First-principles data

ordered Cs₁.₅Rb₀.₅AuAs in Pm; r2SCAN+rVV10; hole mass (at 3° from [10−1]) 0.96 m_e; hole mass (along b) 1.7 m_e; hole mass (along [101]) 3.0 m_e
Sr₂FeO₃ in Immm; r2SCAN+U; electron mass (along a) 0.29 m_e; electron mass (along b) 0.87 m_e; electron mass (along c) 4.4 m_e
CrV₃Se₆ in P-1; r2SCAN; states at the Fermi level per eV per atom of its element (Cr 3d) 0.16; states at the Fermi level per eV per atom of its element (V 3d) 0.56; states at the Fermi level per eV per atom of its element (Se 4p) 0.085
CuNb2O6 in C2; r2SCAN; theoretical band gap 0.65 eV [experiment: CuNb2O6 (phase not stated): band gap 1.9 eV (powder, p-type, solution combustion synthesis, calcined at 600 C)]